GGA-PBE predicts that neutral nitrogen in an interstitial position in ζ-C3Nb4 (28-atom cell, Nb-rich) (remark: doubtful: it includes the strain energy of another functional's geometry) has a defect formation energy of -2.3 eV.
PET-OMat-S (machine-learned potential) gives a neutral missing silicon atom (next to 4 Si) in ordered Sn0.375Si0.625 (P-43m, cubic) (32-atom cell, Sn-rich) a defect formation energy of 3.2 eV.